DFT results

Task: estimate the r2SCAN+rVV10 result for a loss peak (mostly the O-H stretch of OH bonded to Si) in the infrared difference spectrum (after less before, reacting groups only, field normal to the surface, 20 cm-1 line width) of the step O-SiMe3* + MgCp2 → O-Mg(C5H5)* + Si(C5H5)Me3 (earlier: SiMe3(NMe2) binds at O-H and loses NMe2 as HNMe2) on α-cristobalite SiO2(101) with 4.9 single silanols per nm² (1.6 nm² cell) (remark: not checked against measurements; the product may have lower forms).
Answer: IIR lost per cell (one line of equal height) 31 km/mol